First-principles data

compound, symmetry, system, method, remark, result
VCrPt4, Pmmm, -1.5% uniaxial strain along [010], r²SCAN, doubtful, "density of states within about 0.2 eV of the Fermi level 0.756 states/eV per atom; spin polarisation near the Fermi level 24.04 %; largest spin moment on one atom 2.813 μB; energy relative to the unstrained cell 1.717 meV/atom; uniaxial stress, positive in tension -2.432 GPa"
ZrCo2P2, No. 164, -, DFT-LDA, -, density of states within about 0.2 eV of the Fermi level 0.845 states/eV per atom
TiV3C2N2, No. 139, -, r²SCAN+SOC, -, density of states within about 0.2 eV of the Fermi level 0.603 states/eV per atom
MoB, I41/amd, -0.8% biaxial strain in the (100) plane, r²SCAN, -, "density of states within about 0.2 eV of the Fermi level 0.317 states/eV per atom; energy relative to the unstrained cell 2.722 meV/atom; mean in-plane stress, positive in tension -5.279 GPa"